First-principles data

Within rev-vdW-DF2, tBuNH2 adsorbed on bare W(110) (0.88 intact molecules per nm²) is found to have a d_min(N_ads-W_surf) of 2.32 Å. A free-standing [100] nanowire (d = 0.75 nm) of orthorhombic TiSi₂ (Fddd) (a < b < c setting, 15 atoms per wire unit cell, composition Ti₅Si₁₀) was studied in RPBE on rescaled r2SCAN geometries (remark: not checked against measurements; partly reconstructed from the ideal cut), where its energy ΔE above the bulk crystalline phase (T = 0 K) equals 0.725 eV atom⁻¹ and its surface excess energy based on nominal area at 0 K equals 1.52 J m⁻². Within vdW-DF2, AlMe3 adsorbed on TiN(111), with a full layer of O in the places of the next N, and H on one O in three (coverage 1.08 per nm², intact) (remark: an idealized termination) is found to have a d_min(Al_ads-O_surf) of 2.01 Å. A Zn atom (bonded to 4 O; 3.59 Å from the defect) at an O vacancy holding two H (charge +2; as one H on metal and a hydroxyl; the missing O was bonded to 1 In and 3 Zn; nearest metals Zn at 2.0 Å, Zn at 2.0 Å, In at 2.1 Å, Zn at 2.4 Å and Zn at 3.6 Å) in amorphous oxide with a metal composition of In:Ga:Zn = 1:1:2 was studied in HSE06 on r2SCAN geometries (remark: such values missed their lab check; a learned potential made the glass), where its C_Q (e²qQ/h) of ⁶⁷Zn equals -26.5 MHz. Within ωB97M-V//ωB97X-D3(BJ), the gas-phase dissociation GaMe3(CO)⁻ → GaMe2(CO) + CH3⁻ (remark: not checked against measurements) is found to have a D(0 K) of 3.35 eV. A Zn atom (bonded to 4 O; 3.39 Å from the defect) at an O vacancy holding one H (charge -1; as H on metal; the missing O was bonded to 2 Ga and 1 Zn; nearest metals Ga at 1.9 Å, Zn at 2.1 Å, Ga at 2.7 Å, Ga at 3.1 Å and Zn at 3.4 Å) in InGaZnO₄ in the amorphous state was studied in LAK on r2SCAN geometries (remark: such values missed their lab check; a learned potential made the glass; it may ionize in a larger cell; metals trap two of the electrons, and in HSE06 such forms are almost never as stable as charge +1), where its C_Q (e²qQ/h) of ⁶⁷Zn equals 26.6 MHz. P on Ni's site in Ni2Si (Pnma) (the 4c Ni site whose nearest neighbor is Si at 2.29 Å) was studied in LAK + defect scattering theory (remark: not checked against measurements), where its Tr(Δρ_0)/(3c) (c → 0) equals 31.5 μΩ cm per at.%. Ge-substituted h-BN monolayer with an adjacent V_N, Ge on the B sublattice, free-standing was studied in dielectric-dependent range-separated hybrid r2SCAN (remark: the conduction band edge is a weakly bound state; such values missed their lab check), where its (+/0) charge transition level below the CBM equals 5.58 eV and its (0/−) charge transition level below the CBM equals 1.63 eV.